RuNiAl4 (R-3m), +3% biaxial strain in the (10-10) plane, other dimensions held by PET-OMat-S (machine-learned potential) -> strain energy E_s 21.59 meV atom⁻¹, average in-plane stress (σ_xx + σ_yy)/2 (tensile > 0) 6.720 GPa
NbW6 (Fmmm, No. 69), -3% uniaxial strain along [100], other dimensions held by DFT (PBEsol) -> strain energy E_s 25.37 meV atom⁻¹, uniaxial normal stress (compression negative) -17.35 GPa
SnSi2 (I-4m2, No. 119), +0.8% biaxial strain in the (110) plane by r2SCAN meta-GGA -> strain energy E_s 1.264 meV atom⁻¹, average in-plane stress (σ_xx + σ_yy)/2 (tensile > 0) 1.023 GPa
wurtzite BeO (P63mc), +1.2% biaxial strain in the (0001) plane by DFT (PBE) -> strain energy E_s 2.931 meV atom⁻¹, average in-plane stress (σ_xx + σ_yy)/2 (tensile > 0) 5.837 GPa
ordered Hf0.25Zr0.75N (C2/m, No. 12), -2.4% uniaxial strain along [100] by PET-OMat-S (machine-learned potential) -> strain energy E_s 6.822 meV atom⁻¹, uniaxial normal stress (compression negative) -7.777 GPa
tungstic oxide (Pm-3m, No. 221), +1.5% uniaxial strain along [111] by DFT (PBE) -> strain energy E_s 1.865 meV atom⁻¹, uniaxial normal stress (compression negative) 2.887 GPa
ordered Ge0.2Si0.8 (R3m, No. 160), -1.5% uniaxial strain along [11-20] by SevenNet-l3i5 (machine-learned potential) -> strain energy E_s 1.791 meV atom⁻¹, uniaxial normal stress (compression negative) -1.809 GPa
GaSb (I-4m2), -2.25% uniaxial strain along [110] by RPBE (remark: doubtful) -> strain energy E_s 3.610 meV atom⁻¹
ordered MnS0.5Te0.5 (Pm, No. 6), +0.75% uniaxial strain along [100] by PET-OMat-S (machine-learned potential) (remark: doubtful: it relaxed to a cell whose proportions differ from the given one's by over 8%) -> strain energy E_s 0.073 meV atom⁻¹, uniaxial normal stress (compression negative) 0.174 GPa
Ta2WC3 (C2/m), +0.5% biaxial strain in the (001) plane by PET-OMAD-S (machine-learned potential) -> strain energy E_s 0.802 meV atom⁻¹, average in-plane stress (σ_xx + σ_yy)/2 (tensile > 0) 2.445 GPa
GeBi2Sb2Te7 (P3m1, No. 156), +1.5% biaxial strain in the (0001) plane by rev-vdW-DF2 -> strain energy E_s 2.894 meV atom⁻¹, average in-plane stress (σ_xx + σ_yy)/2 (tensile > 0) 0.957 GPa
K3TeF (Pm-3m, No. 221), +1.2% biaxial strain in the (001) plane by PBE+D3 (remark: doubtful) -> strain energy E_s 1.230 meV atom⁻¹, average in-plane stress (σ_xx + σ_yy)/2 (tensile > 0) 0.550 GPa
Ta2O5 (Cmmm), +1% uniaxial strain along [010] by DFT-LDA -> strain energy E_s 1.296 meV atom⁻¹, uniaxial normal stress (compression negative) 2.990 GPa
α-GeSe (Pnma), -1.5% uniaxial strain along [001] by DFT-LDA (remark: doubtful: it relaxed to a cell whose proportions differ from the given one's by over 8%) -> strain energy E_s 0.411 meV atom⁻¹, uniaxial normal stress (compression negative) -0.366 GPa
ordered ZnS0.5Se0.5 (R3m, No. 160), +2.25% uniaxial strain along [1-100] by PET-OMAD-S+D3(BJ) (machine-learned potential) -> strain energy E_s 2.815 meV atom⁻¹, uniaxial normal stress (compression negative) 1.994 GPa
cadmium dichloride, 2D sheet, +2% biaxial strain in its plane by PW91 -> strain energy E_s 3.521 meV atom⁻¹, mean normal membrane stress (tension positive) 0.736 N/m
YCuSe2 (P2_1/c, No. 14), +3% biaxial strain in the (100) plane, other dimensions held by PET-OMat-S+D3(BJ) (machine-learned potential) -> strain energy E_s 19.02 meV atom⁻¹, average in-plane stress (σ_xx + σ_yy)/2 (tensile > 0) 4.632 GPa
beta-trisilicon tetranitride, -1% biaxial strain in the (0001) plane by PET-OMat-S+D3(BJ) (machine-learned potential) -> strain energy E_s 3.563 meV atom⁻¹, average in-plane stress (σ_xx + σ_yy)/2 (tensile > 0) -5.518 GPa
SnSi2O6 (C222, No. 21), -1.2% uniaxial strain along [010] by rigid-ion Morse (force field) -> strain energy E_s 0.497 meV atom⁻¹, uniaxial normal stress (compression negative) -0.780 GPa
ordered Sn0.25Si0.75O2 (C2, No. 5), +3% uniaxial strain along [010], other dimensions held by DFT (PBEsol) -> strain energy E_s 0.839 meV atom⁻¹, uniaxial normal stress (compression negative) 0.864 GPa
cubic barium titanium oxide (Pm-3m, No. 221), +1% uniaxial strain along [110] by r2SCAN meta-GGA -> strain energy E_s 1.178 meV atom⁻¹, uniaxial normal stress (compression negative) 2.945 GPa
titanium orthosilicate (P-6m2, No. 187), -0.5% uniaxial strain along [11-20] by DFT (PBE) -> strain energy E_s 0.147 meV atom⁻¹, uniaxial normal stress (compression negative) -0.383 GPa
ordered InP0.5As0.25Sb0.25 (Pmm2, No. 25), +0.75% uniaxial strain along [010] by PBE+D4 -> strain energy E_s 0.261 meV atom⁻¹, uniaxial normal stress (compression negative) 0.428 GPa
Ca2TiGeN4 (I-4), -2% biaxial strain in the (001) plane by DFT (PBEsol) -> strain energy E_s 3.688 meV atom⁻¹, average in-plane stress (σ_xx + σ_yy)/2 (tensile > 0) -1.935 GPa
cryolite-type sodium hexafluoroscandate, -1% biaxial strain in the (001) plane by PET-OMat-S (machine-learned potential) -> strain energy E_s 0.755 meV atom⁻¹, average in-plane stress (σ_xx + σ_yy)/2 (tensile > 0) -0.877 GPa
LiGaAsCl (I2_12_12_1, No. 24), +2% biaxial strain in the (010) plane, other dimensions held by RPBE -> strain energy E_s 2.743 meV atom⁻¹, average in-plane stress (σ_xx + σ_yy)/2 (tensile > 0) 0.791 GPa
14H-carborundum, -1.6% uniaxial strain along [11-20] by Tersoff (force field) -> strain energy E_s 4.096 meV atom⁻¹, uniaxial normal stress (compression negative) -8.141 GPa
hexagonal La2O3 (P-3m1), -2.4% biaxial strain in the (0001) plane, other dimensions held by DFT (PBE) -> strain energy E_s 20.45 meV atom⁻¹, average in-plane stress (σ_xx + σ_yy)/2 (tensile > 0) -8.594 GPa
LiTaO3 (R-3c), +1% uniaxial strain along [0001] by DFT (PBEsol) -> strain energy E_s 0.718 meV atom⁻¹, uniaxial normal stress (compression negative) 2.227 GPa
K2MnS2 (Ibam, No. 72), +1.6% uniaxial strain along [100] by MACE-MPA-0+D3(BJ) (machine-learned potential) -> strain energy E_s 0.417 meV atom⁻¹, uniaxial normal stress (compression negative) 0.320 GPa
Ti2CoCu (P4/mmm, No. 123), -1% biaxial strain in the (100) plane by EAM (force field) -> strain energy E_s 0.286 meV atom⁻¹, average in-plane stress (σ_xx + σ_yy)/2 (tensile > 0) -0.275 GPa
Ba3Al2TiO8 (Cm), +0.5% biaxial strain in the (001) plane by MACE-MPA-0 (machine-learned potential) -> strain energy E_s 0.280 meV atom⁻¹, average in-plane stress (σ_xx + σ_yy)/2 (tensile > 0) 0.570 GPa